- [Ag(C2H7NO)(OH)] in water, linear, singlet, ligand bound by 1 amine N, protonated at alcohol O; ligand, in any protonation state: ethanolamine: ωB97M-V/SMD//B3LYP-D4 with no outer waters HOMO eigenvalue -9.252 eV, LUMO energy level (E_LUMO, potentially a diffuse state) 0.822 eV, ΔG_solv (implicit solvent) -119.9 kJ mol⁻¹, total dipole moment 12.95 D
- [La(HO2)2(OH)(H2O)3] in water, roughly dodecahedral, singlet, ligand bound by 2 O and 2 OH, protonated at coordinated O ×2; ligand, in any protonation state: peroxide: ωB97M-V/SMD//B3LYP-D4 with no outer waters HOMO eigenvalue -9.288 eV, LUMO energy level (E_LUMO, potentially a diffuse state) 0.502 eV, ΔG_solv (implicit solvent) -260.0 kJ mol⁻¹, total dipole moment 13.42 D
- aqueous-phase [Sb(H3SiO4)(OH)5]−, octahedral, singlet, ligand bound by 1 O, protonated at O ×3; ligand, in any protonation state: silicate: ωB97M-V/SMD//B3LYP-D4 with no outer waters HOMO eigenvalue -10.628 eV, LUMO energy level (E_LUMO, potentially a diffuse state) 0.323 eV, ΔG_solv (implicit solvent) -297.3 kJ mol⁻¹, molecular dipole moment referenced to the center of mass 6.05 D
- aqueous [Y(C2H3O2)(OH)(H2O)5]⁺, distorted dodecahedral, singlet, ligand bound by 2 carboxyl O; ligand, in any protonation state: acetate: ωB97M-V/SMD//B3LYP-D4 with no outer waters HOMO eigenvalue -10.342 eV, LUMO energy level (E_LUMO, potentially a diffuse state) 0.439 eV, ΔG_solv (implicit solvent) -385.0 kJ mol⁻¹, molecular dipole moment referenced to the center of mass 6.62 D